Task: estimate the r2SCAN, quasi-harmonic to first order result for Ni6TbGe4 (R-3m).
Answer: mean linear thermal expansion at 300 K by r2SCAN 18.4 10⁻⁶/K, mean Grüneisen parameter at 300 K by r2SCAN 2.71 and thermal pressure coefficient at 300 K by r2SCAN 8.14 MPa/K

Q: What does derived from AMSET without the carriers' screening of phonons (r2SCAN's bands fitted to HSE06's, with spin-orbit coupling), and from the phonons' Boltzmann equation (r2SCAN+rVV10) give for ZnCd2S3 (Cmc2_1) (temperature: 600, bands: hse06, carriers: electrons, doping: 19)?
A: The peak figure of merit with electrons at 600 K for the lattice scaled from 300 K is 0.062.

Task: estimate the phonons alone in r2SCAN, at 300 K result for Hf4Zr3N8 (C2/m).
Answer: mean free path of electrons at 300 K in r2SCAN 7.0 nm

Task: estimate the DFT (r2SCAN) result for the (100) zircon-type LuPO4 surface (I4_1/amd).
Answer: surface energy 0.8 J/m2

Task: estimate the PBEsol, with HSE06's band energies result for 1T-SnSe2.
Answer: acoustic phonons' share of the electrons' resistance, to the nearest 5% 10 %, momentum relaxation time of electrons 18 fs, electron mobility from full matrix elements, along the best axis 99 cm²/(V s), size of the Seebeck coefficient with 10¹⁸ electrons per cm³, by that model 470 μV/K, electrons' density-of-states mass on HSE06's bands 1.28 mₑ and electron mobility in the basal plane 99 cm²/(V s)

Task: estimate the DFT (r2SCAN) result for Pd5B (P2_1/c).
Answer: net moment 0.0 μB/atom

Q: What does DFT (r2SCAN) give for Ga3ZnTh4 (Imm2)?
A: The energy of formation is -0.5 eV/atom.

Q: What does DFT (r2SCAN) give for Ca3Tl4 (R-3)?
A: The energy of formation is -0.4 eV/atom.

Task: estimate the DFT (r2SCAN) result for the (101) AuLaLi2 surface (Pmmn).
Answer: surface energy 0.7 J/m2

Task: estimate the DFT (r2SCAN) result for VLaN3 (C2/m).
Answer: energy of formation -1.2 eV/atom

Q: What does Boltzmann equation in r2SCAN give for Cu2SrGeS4 (P3_221)?
A: The share of the lattice thermal conductivity that is tunnelling between modes at 300 K by the Boltzmann equation in r2SCAN is 12.31 %, the ratio of the best direction's lattice thermal conductivity to the worst's at 300 K by the Boltzmann equation in r2SCAN is 1.07, the lattice thermal conductivity in its worst direction at 300 K by the Boltzmann equation in r2SCAN is 1.66 W/(m K), the mean width of the phonons, as a share of their frequency, at 300 K by the Boltzmann equation in r2SCAN is 4.26 % and the mean lattice thermal conductivity in r2SCAN at 300 K is 1.73 W/(m K).

Task: estimate the Boltzmann equation in the hybrid HSE06 result for TiCa6O8 (Fm-3m).
Answer: share of the lattice thermal conductivity that is tunnelling between modes at 300 K by the Boltzmann equation in HSE06 7.30 %, ratio of the best direction's lattice thermal conductivity to the worst's at 300 K by the Boltzmann equation in HSE06 1.00, lattice thermal conductivity in its worst direction at 300 K by the Boltzmann equation in HSE06 7.55 W/(m K), mean width of the phonons, as a share of their frequency, at 300 K by the Boltzmann equation in HSE06 2.28 % and mean lattice thermal conductivity in HSE06 at 300 K 7.55 W/(m K)

Task: estimate the Boltzmann equation in the hybrid HSE06 result for ilmenite-type ZnTiO3 (R-3) (temperature: 300).
Answer: mean lattice thermal conductivity at 300 K by the Boltzmann equation in HSE06 5.53 W/(m K), lattice thermal conductivity in its worst direction at 300 K by the Boltzmann equation in HSE06 4.62 W/(m K), ratio of the best direction's lattice thermal conductivity to the worst's at 300 K by the Boltzmann equation in HSE06 1.29, mean width of the phonons, as a share of their frequency, at 300 K by the Boltzmann equation in HSE06 3.48 % and share of the lattice thermal conductivity that is tunnelling between modes at 300 K by the Boltzmann equation in HSE06 10.88 %

Q: What does r2SCAN+rVV10, averaged at 300 K give for Sr3BaO4 (Pm-3m)?
A: The mean hole mass is 0.92 mₑ.

Task: estimate the DFT (r2SCAN) result for BiGaMg14 (P-6m2).
Answer: volume 22 Å³/atom

Q: What does r2SCAN+rVV10 give for the (100) ThBa3Se7 surface (Imm2)?
A: The ionization energy is 4.6 eV.